First-principles data

Task: estimate the HSE06 hybrid DFT result for Mg3Ru2Ga3 (P-62m).
Answer: density of states within about 0.4 eV of the Fermi level 0.373 states/eV per atom